Calculated properties

Formula  Space group  Case  Method  Result  experiment
ScO  P63/mmc  -  GGA-PBEsol  volumetric mass density 4.68 g/cm³; energy above the lowest-energy combination of other phases 8 meV/atom; electronic density of states at the Fermi level N(EF) 0.30 per eV per atom  -
monoclinic ordered CdSb0.5As1.5  C2  -  r2SCAN+rVV10  volumetric mass density 6.02 g/cm³; energy above the lowest-energy combination of other phases 12 meV/atom; cohesive energy Ec 2.54 eV atom⁻¹  -
monoclinic Pt8Si3B  Cm  -  r2SCAN meta-GGA  volumetric mass density 15.38 g/cm³; energy above the lowest-energy combination of other phases 10 meV/atom; cohesive energy Ec 6.11 eV atom⁻¹; electronic density of states at the Fermi level N(EF) 0.28 per eV per atom  -
LiGaCr4O8  F-43m  -  r2SCAN+U  volumetric mass density 4.87 g/cm³; energy above the lowest-energy combination of other phases -26 meV/atom  -
MgRh3Zn2  P-3m1  -  r2SCAN meta-GGA  volumetric mass density 9.36 g/cm³; cohesive energy Ec 3.95 eV atom⁻¹; electronic density of states at the Fermi level N(EF) 0.482 per eV per atom  -
monoclinic InSe2  C2/m  -  r2SCAN+rVV10  volumetric mass density 5.78 g/cm³; energy above the lowest-energy combination of other phases 49 meV/atom; cohesive energy Ec 3.20 eV atom⁻¹  -
tetragonal BeB2Se4  I-4  -  r2SCAN+rVV10  volumetric mass density 4.88 g/cm³; energy above the lowest-energy combination of other phases 31 meV/atom; cohesive energy Ec 4.28 eV atom⁻¹  -
triclinic Mn4Sb2S7  P-1  -  r2SCAN+rVV10  volumetric mass density 4.46 g/cm³; energy above the lowest-energy combination of other phases 47 meV/atom; cohesive energy Ec 3.91 eV atom⁻¹  -
monoclinic ordered Na1.5Li0.5BeF4  P2_1/c  -  r2SCAN meta-GGA  volumetric mass density 2.69 g/cm³; energy above the lowest-energy combination of other phases -1 meV/atom; cohesive energy Ec 4.66 eV atom⁻¹  -
orthorhombic CdInGaSnP4  P222  -  r2SCAN+rVV10  volumetric mass density 4.69 g/cm³; energy above the lowest-energy combination of other phases 31 meV/atom; cohesive energy Ec 3.35 eV atom⁻¹  -
trigonal Be2Ga4Sn2SiO14  P3_1  -  HSE06 hybrid DFT  volumetric mass density 5.93 g/cm³; energy above the lowest-energy combination of other phases 36 meV/atom  -
InNb6S8  P-3  -  r2SCAN meta-GGA  volumetric mass density 5.60 g/cm³; energy above the lowest-energy combination of other phases 0 meV/atom; cohesive energy Ec 5.51 eV atom⁻¹; electronic density of states at the Fermi level N(EF) 0.19 per eV per atom  -
ZnGa2P2S  Cmc21  -  r2SCAN meta-GGA  volumetric mass density 4.11 g/cm³; energy above the lowest-energy combination of other phases 48 meV/atom; cohesive energy Ec 3.44 eV atom⁻¹  -
tetragonal ordered Hg0.5Zn0.5Te  I-42d  -  r2SCAN meta-GGA  volumetric mass density 6.81 g/cm³; energy above the lowest-energy combination of other phases 5 meV/atom; cohesive energy Ec 2.00 eV atom⁻¹  -
orthorhombic MgReB4  Pbam  spin polarisation off  r2SCAN+rVV10  volumetric mass density 7.36 g/cm³; cohesive energy Ec 6.01 eV atom⁻¹; electronic density of states at the Fermi level N(EF) 0.235 per eV per atom  -
Ra6IrPt2  C2/m  -  r2SCAN meta-GGA  volumetric mass density 7.42 g/cm³; energy above the lowest-energy combination of other phases 29 meV/atom; cohesive energy Ec 3.48 eV atom⁻¹; electronic density of states at the Fermi level N(EF) 0.46 per eV per atom  -
monoclinic CaDy3CrMn3B16  Pm  -  r2SCAN meta-GGA  volumetric mass density 6.53 g/cm³; energy above the lowest-energy combination of other phases 7 meV/atom; electronic density of states at the Fermi level N(EF) 0.25 per eV per atom  -
orthorhombic Ca2Zn3Al5  Ibam  -  r2SCAN meta-GGA  volumetric mass density 3.51 g/cm³; energy above the lowest-energy combination of other phases 18 meV/atom; cohesive energy Ec 2.96 eV atom⁻¹; electronic density of states at the Fermi level N(EF) 0.30 per eV per atom  -
tetragonal Mn11Ge9N20  I-4  -  r2SCAN meta-GGA  volumetric mass density 5.47 g/cm³; energy above the lowest-energy combination of other phases 25 meV/atom; cohesive energy Ec 4.56 eV atom⁻¹  -
tetragonal ordered Zr0.5Ti0.5O2  I4_1/a  -  r2SCAN meta-GGA  volumetric mass density 5.23 g/cm³; energy above the lowest-energy combination of other phases 13 meV/atom; cohesive energy Ec 7.13 eV atom⁻¹  Zr0.5Ti0.5O2 (orthorhombic, Pbcn): density 5.15 g/cm³ (theoretical density from unit cell)
orthorhombic Sc15CO6N8  Immm  -  r2SCAN meta-GGA  volumetric mass density 4.38 g/cm³; cohesive energy Ec 6.69 eV atom⁻¹; electronic density of states at the Fermi level N(EF) 0.19 per eV per atom  -
tetragonal ordered Cd0.5Zn0.5O  I-42d  -  r2SCAN+rVV10  volumetric mass density 6.37 g/cm³; energy above the lowest-energy combination of other phases 73 meV/atom; cohesive energy Ec 3.59 eV atom⁻¹  -
cubic RaPo  Pm-3m  -  GGA-PBEsol  volumetric mass density 8.72 g/cm³; energy above the lowest-energy combination of other phases 78 meV/atom  -
orthorhombic K4Pd  Cmcm  -  r2SCAN+rVV10  volumetric mass density 1.57 g/cm³; energy above the lowest-energy combination of other phases 66 meV/atom; cohesive energy Ec 1.57 eV atom⁻¹; electronic density of states at the Fermi level N(EF) 0.52 per eV per atom  -
tetragonal Fe3Co  P4/mmm  -  r2SCAN meta-GGA  volumetric mass density 8.21 g/cm³; energy above the lowest-energy combination of other phases 5 meV/atom; cohesive energy Ec 4.81 eV atom⁻¹; electronic density of states at the Fermi level N(EF) 0.31 per eV per atom  -
tetragonal Sc5As4Se  I4/m  -  r2SCAN meta-GGA  volumetric mass density 4.89 g/cm³; energy above the lowest-energy combination of other phases -1 meV/atom; electronic density of states at the Fermi level N(EF) 0.21 per eV per atom  -
LiTe3  C2  no spin  r2SCAN+rVV10  volumetric mass density 5.13 g/cm³; cohesive energy Ec 2.65 eV atom⁻¹  LiTe3 (trigonal, P-3c1): density 5.53 g/cm³ (X-ray density)
CuSi2BAs4  I-42m  -  r2SCAN meta-GGA  volumetric mass density 4.81 g/cm³; energy above the lowest-energy combination of other phases 47 meV/atom; cohesive energy Ec 3.93 eV atom⁻¹  -
wurtzite magnesium sulphide  P6_3mc  -  r2SCAN+rVV10  volumetric mass density 2.08 g/cm³; energy above the lowest-energy combination of other phases 49 meV/atom; cohesive energy Ec 4.10 eV atom⁻¹  MgS (Fm-3m): cohesive energy 739 kJ/mol, or 3.83 eV per atom (heats of formation); MgS (cubic, Fm-3m): density 2.68 g/cm³ (theoretical density)
hexagonal B5PS  P6_3mc  -  r2SCAN meta-GGA  volumetric mass density 2.62 g/cm³; energy above the lowest-energy combination of other phases 85 meV/atom; cohesive energy Ec 5.63 eV atom⁻¹  -
KCoMn2O6  C2/m  -  r2SCAN+U  volumetric mass density 4.52 g/cm³; energy above the lowest-energy combination of other phases 52 meV/atom  -
trigonal In8Pb2Sn  P-3m1  -  r2SCAN meta-GGA  volumetric mass density 7.99 g/cm³; cohesive energy Ec 2.52 eV atom⁻¹; electronic density of states at the Fermi level N(EF) 0.473 per eV per atom  -